{"compound": "Sc8PSe3S4", "space_group": "R-3m", "method": "DFT (r2SCAN)", "permittivity at 633 nm (ε1)": -3.8, "permittivity at 633 nm (ε2)": 4.6}
{"compound": "Al7Ga2W2", "space_group": "No. 12", "method": "DFT (r2SCAN)", "permittivity at 633 nm (ε1)": 12, "permittivity at 633 nm (ε2)": 19}
{"compound": "Mn2TaTi", "space_group": "No. 225", "method": "DFT (r2SCAN)", "permittivity at 633 nm (ε1)": 18, "permittivity at 633 nm (ε2)": 25}
{"compound": "Ga2Ir2MnNiTi2", "space_group": "No. 115", "method": "DFT (r2SCAN)", "permittivity at 633 nm (ε1)": 11, "permittivity at 633 nm (ε2)": 24}
{"compound": "Al3Rh2Sr2", "space_group": "No. 12", "method": "DFT (r2SCAN)", "permittivity at 633 nm (ε1)": -1.9, "permittivity at 633 nm (ε2)": 9.9}
{"compound": "Al2Pd8Pt", "space_group": "No. 12", "method": "DFT (r2SCAN)", "permittivity at 633 nm (ε1)": -10, "permittivity at 633 nm (ε2)": 18}
{"compound": "Cu3Ge5La2", "space_group": "No. 72", "method": "DFT (r2SCAN)", "permittivity at 633 nm (ε1)": -2.7, "permittivity at 633 nm (ε2)": 24}
{"compound": "Pt5Se4", "space_group": "P21/c", "method": "DFT (r2SCAN)", "permittivity at 633 nm (ε1)": -2.7, "permittivity at 633 nm (ε2)": 19}
{"compound": "Bi2InTi5", "space_group": "No. 140", "method": "DFT (r2SCAN)", "permittivity at 633 nm (ε1)": 2.1, "permittivity at 633 nm (ε2)": 15}
{"compound": "SrMgIn11", "space_group": "C2/m", "method": "DFT (r2SCAN)", "permittivity at 633 nm (ε1)": -34, "permittivity at 633 nm (ε2)": 24}
{"compound": "Bi3PdZr5", "space_group": "No. 193", "method": "DFT (r2SCAN)", "permittivity at 633 nm (ε1)": 2.1, "permittivity at 633 nm (ε2)": 18}
{"compound": "AlCu2Ga3", "space_group": "No. 115", "method": "DFT (r2SCAN)", "permittivity at 633 nm (ε1)": 0.52, "permittivity at 633 nm (ε2)": 14}
{"compound": "AgMgSrZn", "space_group": "No. 160", "method": "DFT (r2SCAN)", "permittivity at 633 nm (ε1)": -9.9, "permittivity at 633 nm (ε2)": 7.6}
{"compound": "Zr2VNi9", "space_group": "P4/mmm", "method": "DFT (r2SCAN)", "permittivity at 633 nm (ε1)": 7.6, "permittivity at 633 nm (ε2)": 49}
{"compound": "CaGa2Pd2", "space_group": "No. 139", "method": "DFT (r2SCAN)", "permittivity at 633 nm (ε1)": -13, "permittivity at 633 nm (ε2)": 12}
{"compound": "Ca2IrSi", "space_group": "No. 160", "method": "r2SCAN+rVV10", "permittivity at 633 nm (ε1)": -1.5, "permittivity at 633 nm (ε2)": 8.1}